{"formula": "Pt3CoNi8", "sg": "Pmmm, No. 47", "xc": "PBE", "calculated band gap [eV]": 0.00}
{"formula": "Ge5SiN8", "sg": "I-4, No. 82", "case": "(100) plane strained biaxially by -1.5%", "xc": "HSE06@PBE", "calculated band gap [eV]": 3.81}
{"formula": "Ga2AlP3", "sg": "P3m1, No. 156", "xc": "optB88-vdW", "calculated band gap [eV]": 1.37}
{"formula": "WCu5", "sg": "P6322, No. 182", "case": "under 12 GPa", "xc": "WC", "calculated band gap [eV]": 0.00}
{"formula": "In2ClI", "sg": "Amm2, No. 38", "case": "(001) plane strained biaxially by +2.4%", "xc": "LDA", "calculated band gap [eV]": 0.73}
{"formula": "Na5InSe2S2", "sg": "P21, No. 4", "case": "uniaxially strained by -1% along [001]", "xc": "PBEsol", "calculated band gap [eV]": 1.70}
{"formula": "double perovskite Ba2AgO6I", "xc": "HSE06", "calculated band gap [eV]": 1.14}
{"formula": "ZrGeO4", "sg": "Pmn21, No. 31", "xc": "RPBE", "calculated band gap [eV]": 1.81}
{"formula": "HfS2", "case": "two-dimensional structure, uniaxially strained by -2% along a shortest lattice vector", "xc": "RPBE", "calculated band gap [eV]": 1.26}
{"formula": "zinc-blende AlAs", "xc": "PBE0@PBE", "calculated band gap [eV]": 2.78, "measured": "band gap = 2.2 eV (298 K)"}
{"formula": "Hg2SnSe4", "sg": "I-4, No. 82", "xc": "HSEsol", "calculated band gap [eV]": 0.85}
{"formula": "AgTlTe", "sg": "Pnma, No. 62", "case": "(001) plane strained biaxially by -0.8%", "xc": "PBE", "calculated band gap [eV]": 0.63}